First-principles data

| formula | system | theory | remark | average ICOHP of the H-O bonds for added H coordinated to 1 O [eV] | mean ICOBI per H–O bond, added H with 1 O neighbours |
|---|---|---|---|---|---|
| reconstructed, initially bare β-Ga2O3(010) surface with 10.2 HF/nm² adsorbed | lateral cell area of 1.37 nm² | r2SCAN+rVV10 | a rebuilt layer, which a real surface needn't reach; from a provisional projection | -9.24 | 0.73 |
| initially clean bixbyite In2O3(111) after adsorption of 5.1 HF/nm² | lateral cell area of 1.78 nm² | r2SCAN+rVV10 | a rebuilt layer, which a real surface needn't reach; from a provisional projection | -9.33 | 0.78 |
| a rearranged form of amorphous Al2O3 with F, after adsorbing 0.9 HF per nm² | 1.11 nm² cell | r2SCAN+rVV10 | a rebuilt layer, which a real surface needn't reach; from a provisional projection; one patch of a glass that a learned potential made | -9.12 | 0.73 |
| clean (110) surface of rutile-phase TiO2 following HCl adsorption to a coverage of 5.2 molecules/nm² | lateral cell area of 1.15 nm² | r2SCAN+rVV10 | a rebuilt layer, which a real surface needn't reach; from a provisional projection; sensitive to the slab's thickness | -8.88 | 0.70 |
| HCl-exposed hydroxylated m-HfO2(001) (starting surface 7.6 bridging OH/nm², HCl uptake 7.6 per nm²) | lateral cell area of 1.05 nm² | r2SCAN+rVV10 | from a provisional projection | -9.11 | 0.75 |
| initially bare monoclinic ZrO2(-111), after adsorbing 6.8 HBr per nm² | 1.33 nm² cell | r2SCAN+rVV10 | a rebuilt layer, which a real surface needn't reach; from a provisional projection | -8.55 | 0.68 |
| (10-10) surface of wurtzite ZnO with 3.0 HCl per nm² adsorbed on the bare surface | lateral cell area of 1.34 nm² | r2SCAN+rVV10 | from a provisional projection | -9.26 | 0.77 |
| α-cristobalite SiO2(101) with 4.9 preadsorbed F and 1.2 subsequently adsorbed HF per square nanometer | lateral cell area of 1.63 nm² | r2SCAN+rVV10 | a rebuilt layer, which a real surface needn't reach; from a provisional projection | -9.33 | 0.80 |